DFT results

PBE0-D3(BJ) on r2SCAN+rVV10 geometries predicts that the reaction Si-O + HBr → Si-Br + H-O of one molecule with one Si-O bond in a-SiOₓ (x = 1.75, Si₄₀O₇₀ model) (attack at the Si of one SiO4 unit, 1.63 Å bond taken as typical, leaving O shared by 2 Si with a bridging angle of 137°) (remark: the glass is a bond-switching model) has a computed band gap Eg at Γ of the pristine host (no molecule present) of 6.54 eV, a computed band gap Eg of the simulation cell (Γ point, pre-reactive complex) of 6.55 eV, a computed zone-center band gap of the transition-state supercell of 6.19 eV and a computed Γ-point band gap of the product supercell of 6.51 eV. PBE0-D3(BJ) on r2SCAN+rVV10 geometries gives the reaction Zr-O + NH3 → Zr-NH2 + H-O of one molecule with one Zr-O bond in non-crystalline ZrSiO₄ (one typical site: 2.19 Å bond, attacked Zr with 7 O neighbors, leaving O with 1 Si and 2 Zr neighbors, angles to the bond 102° and 105°) (remark: a learned potential made the glass) a computed band gap Eg at Γ of the pristine host (no molecule present) of 6.17 eV, a computed band gap Eg of the simulation cell (Γ point, pre-reactive complex) of 6.02 eV and a computed Γ-point band gap of the product supercell of 5.92 eV. PBE0-D3(BJ) on r2SCAN+rVV10 geometries predicts that the reaction As-As + HCl → As-Cl + H-As of one molecule with one As-As bond in amorphous As2Se3 (at one 2.55 Å bond picked for a low transition state, with the attacked As bonded to 2 Se and 1 As, and the leaving As to 1 Se and 2 As at angles of 85° and 101° to the bond) (remark: a learned potential made the glass) has a computed band gap Eg at Γ of the pristine host (no molecule present) of 2.72 eV, a computed band gap Eg of the simulation cell (Γ point, pre-reactive complex) of 2.63 eV and a computed Γ-point band gap of the product supercell of 2.72 eV. PBE0-D3(BJ) on r2SCAN+rVV10 geometries gives the reaction Se-Se + H2 → Se-H + H-Se of one molecule with one Se-Se bond in non-crystalline GeSe₂ (one bond chosen as typical (2.34 Å), attacked Se coordinated by 1 Se and 1 Ge, leaving Se by 1 Se and 1 Ge, angle to the bond 102°) (remark: a learned potential made the glass) a computed band gap Eg at Γ of the pristine host (no molecule present) of 2.03 eV, a computed band gap Eg of the simulation cell (Γ point, pre-reactive complex) of 2.03 eV, a computed zone-center band gap of the transition-state supercell of 1.70 eV and a computed Γ-point band gap of the product supercell of 1.96 eV. PBE0-D3(BJ) on r2SCAN+rVV10 geometries predicts that the reaction Zn-O + NH3 → Zn-NH2 + H-O of one molecule with one Zn-O bond in non-crystalline Zn₂SiO₄ (one site picked for a low TS, d(Zn–O) = 3.35 Å, CN(attacked Zn) = 3 O, CN(leaving O) = 1 Si + 2 Zn, angles to the bond at O = 65°, 113°, 139°) (remark: a learned potential made the glass) has a computed band gap Eg at Γ of the pristine host (no molecule present) of 4.80 eV and a computed band gap Eg of the simulation cell (Γ point, pre-reactive complex) of 4.91 eV. PBE0-D3(BJ) on r2SCAN+rVV10 geometries predicts that the reaction Hf-O + HCl → Hf-Cl + H-O of one molecule with one Hf-O bond in non-crystalline Hf₂Si₂O₅N₂ (scission of one 1.96 Å bond chosen for its low-energy product, with 6 O around the attacked hafnium and 2 Hf subtending 147° at the leaving oxygen) (remark: a learned potential made the glass) has a computed band gap Eg at Γ of the pristine host (no molecule present) of 4.85 eV. PBE0-D3(BJ) on r2SCAN+rVV10 geometries gives the reaction P-O + HBr → P-Br + H-O of one molecule with one P-O bond in Si₃₂P₄O₇₄ model of phosphosilicate glass with one phosphorus atom per eight silicon atoms (one 1.58 Å site chosen for low transition-state and product energies, attacked P having 4 O nearest neighbours, leaving O having 1 P and 1 Si, at an angle of 143° to the bond) (remark: the glass is a bond-switching model) a computed band gap Eg at Γ of the pristine host (no molecule present) of 7.79 eV, a computed band gap Eg of the simulation cell (Γ point, pre-reactive complex) of 5.94 eV and a computed Γ-point band gap of the product supercell of 7.27 eV. PBE0-D3(BJ) on r2SCAN+rVV10 geometries gives the reaction Nb-O + CH3OH → Nb-OCH3 + H-O of one molecule with one Nb-O bond in non-crystalline Nb₂O₅ (attack at the Nb of one NbO5 unit, 1.83 Å bond taken as typical, leaving O shared by 2 Nb with a bridging angle of 136°) (remark: a learned potential made the glass; the attacked bond doesn't fully break; the search may have missed a lower form) a computed zone-center band gap of the transition-state supercell of 4.98 eV and a computed Γ-point band gap of the product supercell of 4.92 eV. PBE0-D3(BJ) on r2SCAN+rVV10 geometries predicts that the reaction P=O + HCl → P(Cl)-OH of one molecule with one P=O bond in borophosphosilicate glass with three B and two P to 14 Si (modelled as Si28B6P4O75) (at one 1.45 Å bond picked as typical, with the attacked P bonded to O at 1.45, O at 1.57, O at 1.57 and O at 1.58 Å, and the double bond's O to 1 P) (remark: the glass is a bond-switching model) has a computed band gap Eg at Γ of the pristine host (no molecule present) of 7.73 eV, a computed band gap Eg of the simulation cell (Γ point, pre-reactive complex) of 7.57 eV, a computed zone-center band gap of the transition-state supercell of 7.16 eV and a computed Γ-point band gap of the product supercell of 7.21 eV. PBE0-D3(BJ) on r2SCAN+rVV10 geometries predicts that the reaction Sn-O + HBr → Sn-Br + H-O of one molecule with one Sn-O bond in non-crystalline SnO₂ (attack on the Sn of an SnO6 unit at one 2.04 Å bond chosen for a low saddle point, leaving O shared by 3 Sn at 100° and 121° to that bond) (remark: a learned potential made the glass) has a computed band gap Eg at Γ of the pristine host (no molecule present) of 3.02 eV. PBE0-D3(BJ) on r2SCAN+rVV10 geometries predicts that the reaction Al-N + HCl → Al-Cl + H-N of one molecule with one Al-N bond in non-crystalline Al₃O₃N (Al–N 1.89 Å, one bond taken as typical, target Al linked to 2 O and 2 N, outgoing N linked to 4 Al at 95°/105°/127° to the bond) (remark: a learned potential made the glass; the molecule falls apart with no barrier) has a computed Γ-point band gap of the product supercell of 5.58 eV. PBE0-D3(BJ) on r2SCAN+rVV10 geometries predicts that the reaction Ca-O + HF → Ca-F + H-O of one molecule with one Ca-O bond in non-crystalline CaMgSi₂O₆ (at a representative 2.43 Å Ca–O bond, with the attacked Ca coordinated by 7 O, and the leaving O by 1 Si and 3 Ca at 105°, 110° and 117° to that bond) (remark: a learned potential made the glass) has a computed band gap Eg at Γ of the pristine host (no molecule present) of 6.59 eV, a computed band gap Eg of the simulation cell (Γ point, pre-reactive complex) of 6.56 eV, a computed zone-center band gap of the transition-state supercell of 6.59 eV and a computed Γ-point band gap of the product supercell of 6.62 eV. r2SCAN+rVV10 predicts that the reaction Hf-O + HBr → Hf-Br + H-O of one molecule with one Hf-O bond in amorphous HfSiO4 (at one 2.01 Å bond picked for a low transition state, with the attacked Hf bonded to 6 O, and the leaving O to 1 Si and 1 Hf at an angle of 103° to the bond) (remark: a learned potential made the glass; the molecule falls apart with no barrier; the attacked bond doesn't fully break) has a computed Γ-point band gap of the product supercell of 4.58 eV. PBE0-D3(BJ) on r2SCAN+rVV10 geometries gives the reaction S-S + CH3OH → S-OCH3 + H-S of one molecule with one S-S bond in non-crystalline GeS₂ (at one 2.06 Å bond picked as typical, with the attacked S bonded to 1 S and 1 Ge, and the leaving S to 2 S at an angle of 107° to the bond) (remark: a learned potential made the glass) a computed band gap Eg at Γ of the pristine host (no molecule present) of 3.29 eV, a computed band gap Eg of the simulation cell (Γ point, pre-reactive complex) of 3.29 eV, a computed zone-center band gap of the transition-state supercell of 3.05 eV and a computed Γ-point band gap of the product supercell of 3.33 eV. PBE0-D3(BJ) on r2SCAN+rVV10 geometries predicts that the reaction Si-O + HCl → Si-Cl + H-O of one molecule with one Si-O bond in SiOCN glass (H atomic fraction 11%, model stoichiometry Si₄₀O₄₀N₁₈C₁₀H₁₄) (scission of one 1.62 Å bond chosen for its low-lying transition state, with 3 O and 1 N around the attacked silicon and 2 Si subtending 111° at the leaving oxygen) (remark: the glass is a bond-switching model) has a computed band gap Eg at Γ of the pristine host (no molecule present) of 6.46 eV and a computed band gap Eg of the simulation cell (Γ point, pre-reactive complex) of 6.55 eV. PBE0-D3(BJ) on r2SCAN+rVV10 geometries gives the reaction Ti-O + HCl → Ti-Cl + H-O of one molecule with one Ti-O bond in non-crystalline SrTiO₃ (at a representative 2.12 Å Ti–O bond, attacked Ti coordinated by 5 O, leaving O by 2 Ti and 2 Sr at 97°, 100° and 134° to the bond) (remark: a learned potential made the glass) a computed band gap Eg at Γ of the pristine host (no molecule present) of 5.50 eV. PBE0-D3(BJ) on r2SCAN+rVV10 geometries predicts that the reaction Hf-O + HBr → Hf-Br + H-O of one molecule with one Hf-O bond in non-crystalline HfAl₂O₅ (at one 2.96 Å bond picked as typical, with the attacked Hf bonded to 6 O, and the leaving O to 3 Al at angles of 74°, 77° and 136° to the bond) (remark: a learned potential made the glass; the molecule falls apart with no barrier; the search may have missed a lower form) has a computed Γ-point band gap of the product supercell of 5.39 eV. PBE0-D3(BJ) on r2SCAN+rVV10 geometries gives the reaction Si-N + HCl → Si-Cl + H-N of one molecule with one Si-N bond in amorphous Si2N2O (at one 1.72 Å bond picked as typical, with the attacked Si bonded to 4 N, and the leaving N to 3 Si at angles of 118° and 128° to the bond) (remark: a learned potential made the glass) a computed band gap Eg at Γ of the pristine host (no molecule present) of 4.96 eV. PBE0-D3(BJ) on r2SCAN+rVV10 geometries gives the reaction Si-O + HBr → Si-Br + H-O of one molecule with one Si-O bond in non-crystalline La₂Si₂O₇ (attack on Si with 4 O ligands, at one bond of length 1.68 Å selected for a low TS, leaving O attached to 2 Si and 1 La at 115° and 122° relative to the bond) (remark: a learned potential made the glass; the molecule splits at another bond first) a computed Γ-point band gap of the product supercell of 6.41 eV. PBE0-D3(BJ) on r2SCAN+rVV10 geometries gives the reaction Si-H + H2 → Si-H + H2 of one molecule with one Si-H bond in Si-rich hydrogenated amorphous silicon nitride (a-SiN:H, 13 at.% H, Si₅₂N₅₆H₁₆ supercell) (at one 1.5 Å bond picked for a low transition state, with the attacked Si bonded to 1 H, 1 N and 2 Si, and the leaving H to 1 Si) (remark: the glass is a bond-switching model) a computed band gap Eg at Γ of the pristine host (no molecule present) of 4.09 eV and a computed band gap Eg of the simulation cell (Γ point, pre-reactive complex) of 4.22 eV. PBE0-D3(BJ) on r2SCAN+rVV10 geometries gives the reaction Zn-O + H2 → Zn-H + H-O of one molecule with one Zn-O bond in non-crystalline InGaZnO₄ (one scissile bond (1.97 Å, chosen for a low TS), attacked Zn center bound to 4 O, leaving-group O to 2 Zn and 2 In at 84°, 113° and 166° to the scissile bond) (remark: a learned potential made the glass; reducing the cations instead may be far more favourable) a computed zone-center band gap of the transition-state supercell of 3.27 eV and a computed Γ-point band gap of the product supercell of 2.62 eV. PBE0-D3(BJ) on r2SCAN+rVV10 geometries gives the reaction Si-H + HBr → Si-Br + H2 of one molecule with one Si-H bond in hydrogenated amorphous silicon (a-Si:H) containing 10% hydrogen (H₁₂Si₁₀₈ supercell) (at a representative 1.5 Å bond whose attacked Si binds 2 H and 2 Si and whose leaving H binds 1 Si) (remark: a learned potential made the glass) a computed band gap Eg at Γ of the pristine host (no molecule present) of 2.23 eV. PBE0-D3(BJ) on r2SCAN+rVV10 geometries predicts that the reaction Ga-O + NH3 → Ga-NH2 + H-O of one molecule with one Ga-O bond in amorphous Ga2O3 (at one 1.78 Å bond picked for a low transition state, with the attacked Ga bonded to 4 O, and the leaving O to 2 Ga at an angle of 140° to the bond) (remark: a learned potential made the glass; the attacked bond doesn't fully break) has a computed zone-center band gap of the transition-state supercell of 4.42 eV and a computed Γ-point band gap of the product supercell of 4.48 eV. PBE0-D3(BJ) on r2SCAN+rVV10 geometries predicts that the reaction Ge-Ge + HCl → Ge-Cl + H-Ge of one molecule with one Ge-Ge bond in non-crystalline GeSe (one 2.6 Å target bond screened for a low TS, attacked Ge coordinated by 3 Se and 1 Ge, leaving Ge coordinated by 2 Se and 1 Ge at 92° and 93° to the bond) (remark: a learned potential made the glass; the attacked bond doesn't fully break) has a computed Γ-point band gap of the product supercell of 1.81 eV.